compound; space group; case; functional; remark; result
rhombohedral bismuth triselenide; -; Bi-site Zn, atoms exchanged with reservoirs of the pure elements; rev-vdW-DF2 with HSE06 band edges; not checked against measurements; "ΔH_f (E_F = E_VBM + E_g/2) 0.25 eV; preferred defect charge q with the electron chemical potential at mid-gap -1 e"
lanthanum disilicide; I4₁/amd; anti-site disordering, long-range order parameter S = 0.74, with 1 fully ordered and 0 fully disordered; DFT-PBEsol; "from only two cells; the lattice partly rebuilt itself on relaxing; a cell changed shape, which a film might not allow; not fully relaxed"; "RMS atomic displacement from lattice sites 0.92 Å; greatest principal strain in any simulation cell with respect to the perfect crystal of equal volume, uncertain by ≤2 points 5.3 %"
orthorhombic antipolar HfO₂ (space group No. 61, Pbca) containing beryllium on 3.12% of its cation sites and charge-balancing oxygen vacancies on 1.56% of its O sites; -; lattice-matched to the polar phase's (001) plane under -2% biaxial strain, own minimum-energy orientation, cation disorder from a single Hf₃₁BeO₆₃ SQS; DFT (LDA); not checked against measurements; ΔE vs. polar Pca21 film -38.8 meV per formula unit
α-cristobalite SiO2(101) with 4.9 single silanols per nm²; -; "surface O atom (bonded to Si, and to Mg of the adsorbate; 0.3 Å below the adsorbate-free surface's top heavy atom) beside the adsorbed product of the step O-Mg(C5H5)* + O3 → O-Mg(C5H5O3)* (earlier: MgCp2 binds at O-H and loses Cp as CpH), coverage 0.61 per nm²"; HSE06 ΔSCF on r2SCAN+rVV10 geometries; "its lab check passed, but had no case like this; the product may have lower forms"; "E_B(O 1s) (adsorbate-free surface E_vac = 0, calibrated to one experimental line) 535.68 eV; XPS chemical shift of O 1s from the substrate component -2.27 eV"
initially adsorbate-free p(2×2) asymmetric-dimer Si(100) slab with Cl added at an areal density of 10.2 nm⁻²; -; one impact of a neutral 35 eV Ar atom, normally incident, offset 0.1 Å from the centre of the widest interatomic gap at the top, straight-line path 0.29 Å from the Cl 1.1 Å below the top and 0.60 Å from the Si 3.0 Å below the top, T_s = 0 K; r2SCAN molecular dynamics; one trajectory, not a mean; "residual kinetic energy of the retained atoms when the run ends at 371 fs 9.97 eV; potential energy change at the end of the simulation (371 fs) 15.39 eV; dissipated energy E_diss from damping that mimics the surrounding solid (end of run, 371 fs) 8.95 eV"
Sb in place of one Si atom 5.0 Å below the Si/Ti-terminated TiSi(210) surface; -; axes b < c < a; rev-vdW-DF2; this method missed its lab check on pure metals; ΔE_sub (Sb from SbH₃(g) − 3/2 H₂(g), Si to Si(s)) 0.37 eV
reaction Cu(hfac)(cod)* → Cu(hfac)* + cod* on Al-terminated θ-CuAl2(001) precovered with 3.8 C2H5 per nm²; -; 1.83 nm² cell, cod: 1,5-cyclooctadiene, hfac: hexafluoroacetylacetonate; r2SCAN+rVV10//rev-vdW-DF2; "the same calculation in rev-vdW-DF2 missed its lab check on clean surfaces' barriers; the surface itself rearranges; the layer rearranges into a higher form than its reference, and a lower one may exist; it binds differently on the clean surface; further bonds break past the saddle"; ΔE_TS relative to the clean surface (gas-phase reference for both) 0.22 eV
the second transition state in the aqueous oxidation of the Si-Si bond of SiH(OH)-Si on an edge of a ten-atom cage cut from silicon and capped with H, as on a (100) face (a cluster model of silicon) by peracetic acid with HF; -; "3 further explicit waters, etchant at 1 mol/L, its parts already together, multistep oxidation; at this point: Si-O forms, Si-Si breaks and O-O breaks"; ωB97M-V/SMD//B3LYP-D4; -; "Si–Si(leaving group) Wiberg bond index 0.76; IAO atomic charge at the Si centre 0.85 e; q_IAO(leaving Si) -0.02 e"
Ti3SiC2; P63/mmc; Fe on C's site; RPBE on r2SCAN geometries; not checked against measurements; heat of solution of iron (references: bulk Fe, diamond-phase carbon) 4.66 eV
Ti₂AlC; P6₃/mmc; Fe interstitial migration; DFT-r2SCAN; not checked against measurements; "migration barrier within the (001) plane 0.32 eV; upper bound on the migration barrier for three-dimensional diffusion 5.16 eV; formation energy of the highest transition state for Fe migration, referenced to bulk Fe 1.72 eV"
MgZnSe2; P-4m2; Sn on Se's site, an ordered alloy; DD-RSH-CAM; a charge may not be stable; "(3+/2+) thermodynamic transition level above the valence band edge 1.40 eV; (3+/2+) thermodynamic transition level below the conduction band edge 2.35 eV; (2+/1+) thermodynamic transition level above the valence band edge 1.43 eV; (2+/1+) thermodynamic transition level below the conduction band edge 2.32 eV"
carbon; Fd3̄m; substitutional Pt dopant, charge -2, spin 1, about C3v symmetry, nucleus: C with 4 C at 1.54 to 1.57 Å, 2.91 Å from the atom with the most spin, mean of 6 alike; PBEsol on HSE06 geometries; the ground state is unsure; "A_iso(¹³C) 8.61 MHz; dipolar part of the ¹³C hyperfine interaction, (A∥ − A_iso)/2 0.52 MHz; Voronoi spin population of the atom 0.014 electrons"
pristine Ag(111); -; ordered monolayer of the sulfonic acid C12H26O3S (R-SO3H → RSO3* + ½ H2, R = dodecyl), 3.47 molecules per square nanometre, with 1 in the computational cell; optB88-vdW on rev-vdW-DF2 geometries; not checked against measurements; energy change per molecule on reaction of the gas with the uncoated surface (negative if energy is released) -2.25 eV
4H-SiC; P63mc; Be on Si's site next to interstitial O, 4H polytype, charge 0, Cs symmetry; RPBE at r2SCAN's lattice; -; bond length r(Be–O) at the defect centre (96-site cell, one-point Brillouin-zone sampling) 1.513 Å
HfO₂/SiO₂ dielectric stack on the (001) surface of Si₀.₅Ge₀.₅ constrained in plane to the Si lattice constant; -; "Hf atom (bonded to 7 O at 2.07 to 2.30 Å; 4.0 Å into the amorphous HfO2 from the SiO2/HfO2 interface nearest the channel's upper face) in a stack"; r2SCAN ΔSCF on HSE06 geometries; "atoms' shifts narrowly missed their lab check; one small model of the interface; the alloy is an ordered stand-in; a final state kept from drawing electrons into an empty level; the frozen core made Hf's shifts 21% too large in test molecules"; Hf 4f core-level shift with respect to the mean binding energy in the a-HfO₂ interior 0.07 eV
bare Au(111); -; reaction WCl5 → WCl4* + Cl* (dissociative adsorption), 1.16 nm² cell; transition-state theory on rev-vdW-DF2//r2SCAN+rVV10; r2SCAN+rVV10 missed its lab check on barriers; "log10 of the reaction rate per free site in s⁻¹ from the gas at 1 Torr and 100 °C 1.8; log10 of the reaction rate per free site in s⁻¹ from the gas at 1 Torr and 200 °C 1.4; log10 of the reaction rate per free site in s⁻¹ from the gas at 1 Torr and 300 °C 1.1; log10 of the reaction rate per free site in s⁻¹ from the gas at 1 Torr and 400 °C 1.0; base-10 logarithm of the rate constant (s⁻¹) at 100 °C, with the adsorbed state as the initial state 4.3; base-10 logarithm of the rate constant (s⁻¹) at 200 °C, with the adsorbed state as the initial state 6.0"